Simulation summary

According to an optimally tuned hybrid with spin-orbit coupling, MgZnSnO$_{4}$ [P4$_{3}$22, #95] has a calculated VBM–CBM gap of 5.02 eV.
According to DFT (r2SCAN), GePN$_{3}$ [P2$_{1}$, #4] has a calculated VBM–CBM gap of 4.43 eV.
According to RPBE, the (100) surface of Ag2AuInBi2 [Cmcm] (remark: relaxed again to a volume 9% larger than its try's) has a S adsorption energy (RPBE) of -0.44 eV.
At the HSE06 with spin-orbit coupling where it matters, at 300 K level, CdZnTe$_{2}$ [I$\bar{4}$2d, #122] shows a HSE06 density-of-states hole mass m$_{dh}$ of 0.62 mₑ.